Compound, System, Method, Remark, Change in titanium 2p binding energy from its perfect-crystal value [eV]
antiferrodistortive strontium titanium oxide, "substitutional Mg impurity at the Ti site, charge -2, atom: Ti with 6 O at 1.84 to 2.04 Å, 3.9 Å from the defect", HSE06 ΔSCF on r2SCAN geometries, "such values missed their lab check, which had only other elements", -0.23